Calculated properties

BaSn2O3 (C2/c), vacant oxygen site, 4e position (0, 0.63, 0.25), grown under conditions most conducive to this defect
functional: r²SCAN with HSE06 band edges
remark: further charges may be stable
midgap formation energy: 0.72 eV

kermesite (Sb2OS2) (P-1), F on S's site, site 2i at 0.49 0.21 0.81, in the growth that favours it most
functional: r²SCAN+rVV10 with HSE06 band edges
midgap formation energy: 0.04 eV

Bi4Ti3O12 (Pc), Ti vacancy, site 2a at 0.58 0.25 0.36, in the growth that favours it most
functional: r²SCAN with HSE06 band edges
midgap formation energy: 1.65 eV

LiBeN2H5F4 (Pna2_1), chlorine atom occupying a fluorine lattice site, lattice site 4a (0.2 0.89 0.8), host decomposition products as atomic reservoirs
functional: r²SCAN with HSE06 band edges
midgap formation energy: 1.01 eV

CuPt-ordered GaAlAs2 (R3m), As on Ga's site, in the growth that favours it most
functional: r²SCAN with HSE06 band edges
midgap formation energy: 1.60 eV

Sr4Bi2O (I4/mmm), vacant bismuth site, Δμ at the growth limit of lowest defect ΔHf
functional: r²SCAN+rVV10 with HSE06 band edges
remark: By its imaginary polar vibration the perfect crystal would distort at 0 K, and these numbers are for the undistorted form
midgap formation energy: 0.31 eV

LiZn(CO3)(OH) (Pmn21), F on O's site, site 2a at 0 0.53 0.94, in the growth that favours it most
functional: r²SCAN with HSE06 band edges
midgap formation energy: 1.56 eV

CaCuAs (P6_3/mmc), calcium interstitial, Δμ at the growth limit of lowest defect ΔHf
functional: r²SCAN with HSE06 band edges
remark: further charges may be stable
midgap formation energy: 5.07 eV